Q: What does mTASK give for Mo₄S₅SeTe₂ (Pm)?
A: The theoretical widest DOS gap near the Fermi level EF is 0.888 eV and the theoretical gap between the highest occupied and lowest unoccupied levels is 0.888 eV.

Q: What does PBEsol give for a neutral copper-on-palladium antisite in intermetallic V₃PdCu (I4mm) (25-atom supercell, referenced to the pure elements)?
A: The formation energy is 0.7 eV.

Task: estimate the r2SCAN result for gold incorporated on the calcium sublattice in pyrochlore Ca₂O₇Ta₂ (substituted fraction x = 1/8).
Answer: M_tot per cell 0.999 μ_B and highest spin moment of any atom 0.570 μ_B

Q: What does PBEsol give for the (100) surface of ZrIn2Ga (I4/mmm) (6.1 Å film)?
A: The electron work function is 4.3 eV.

Q: What does DD-RSH-CAM give for a neutral bismuth vacancy in BiOS (I4/mmm) (supercell size: 30 atoms) (remark: doubtful)?
A: The theoretical widest DOS gap near the Fermi level EF is 1.043 eV, the M_tot per cell is 1 μ_B and the highest spin moment of any atom is 0.062 μ_B.

Q: What does LDA give for the (010) face of Rb₂NiS₂ (rubidium nickel sulfide) (Immm) (10.7 Å thick film) (remark: doubtful: it includes the strain energy of another functional's geometry)?
A: The specific surface energy is 0.7 J m-2.

Q: What does rVV10 give for Nb3VS8 (Imm2)?
A: The theoretical energy gap is 0.0 eV.

Task: estimate the PBEsol result for a neutral silicon vacancy in AsRh₂SiSr (I4mm) (supercell size: 25 atoms).
Answer: D(E) averaged from about 0.4 eV below to about 0.4 eV above EF 0.456 states/eV per atom

Q: What does r2SCAN give for the Al₃As₃InP(112̄0) surface (R3m) (6.1 Å thick film)?
A: The theoretical minimum direct band gap is 0.799 eV.

Task: estimate the PBEsol result for a neutral nickel vacancy in SrPdNiSb₂ (strontium palladium nickel antimonide) (P4/nmm) (supercell size: 30 atoms).
Answer: D(E) averaged from about 0.4 eV below to about 0.4 eV above EF 0.541 states/eV per atom

Q: What does HSE06 give for cadmium incorporated on the indium sublattice (site 6 of 6) in GeIn₆N₈Zn (Pm) (substituted fraction x = 1/12) (remark: doubtful: it includes the strain energy of another functional's geometry)?
A: The substitution energy is 2.7 eV.

Q: What does HSE06 give for Cr substituting for Mg in NiAs-type MgTe (P63/mmc) (1 in 24)?
A: The theoretical gap between the highest occupied and lowest unoccupied levels is 1.232 eV, the M_tot per cell is 4 μ_B and the highest spin moment of any atom is 3.744 μ_B.